Calculated properties

compound	space group	case	method	result	experiment
Fe7Pt6	R-3m	interstitial Ne	DFT-r2SCAN	volume change on inserting one Ne atom 25.6 Å3; change in total cell magnetisation on addition of one neon atom 2.3 μB	-
Na3Cu2H6	I4/mmm	-	DFT-r2SCAN	volumetric mass density 2.99 g/cm³; decomposition energy (negative if stable) 42 meV/atom; cohesive energy 2.42 eV/atom; Fermi-level density of states 0.05 per eV per atom	-
Cd2TeSe	P-4m2	-	r2SCAN+rVV10	hydrogenic donor ionization energy ED 11.5 meV; effective Bohr radius of a hydrogenic donor 60.0 Å; total (electronic + ionic) dielectric constant ε0 for screening of a point charge 10.4	-
(130) HfTi2N4 surface	Cmcm	-	DFT-PBEsol	surface energy γ 1.66 J/m²	-
CsNiFeF6	Imma	ion: F, by: vacancy, directions: 3	a learned potential (on structures that it relaxed and DFT didn't)	3D percolation barrier for fluorine vacancy hopping, computed with a machine-learning force field (MLFF) 0.756 eV	-
KZnSb	P63/mmc	-	DFT-HSE06	computed Eg (direct) 1.33 eV	-
MgMo2O7	P21/c	start: r²SCAN	G0W0@r2SCAN	G0W0-corrected r2SCAN minimum direct band gap 6.38 eV; G₀W₀/r²SCAN gap difference Eg(direct) − Eg(fundamental) 0.00 eV	-
In4As3P	Pmm2	-	r2SCAN+rVV10	bulk modulus B 63 GPa	-
Cd2GeAs4	Pnma	(001) surface	DFT-r2SCAN	ionization energy 4.92 eV	-
ScRhTe	F-43m	-	DFT-HSE06	computed band gap Eg 1.07 eV	-
CePdGa6	P4/mmm	-	DFT-r2SCAN	E_f -0.55 eV/atom	-
SmMn6Sn6	P6/mmm	(11-20) surface	RPBE	surface energy γ 0.95 J/m²	-
VCo4Ga3	I4/mmm	-	DFT-r2SCAN	bulk modulus B 187 GPa	-
Ge7F16	Cc	-	DFT-r2SCAN	shear modulus μ 10 GPa; Young's modulus (Y) 25 GPa	-
4H-silicon carbide	-	-	an optimally tuned hybrid	computed band gap Eg 3.44 eV	band gap = 3.26 eV (4H, indirect)
Zn2InPN4	Pmn2_1	-	DFT-HSE06	computed Eg (direct) 2.88 eV	-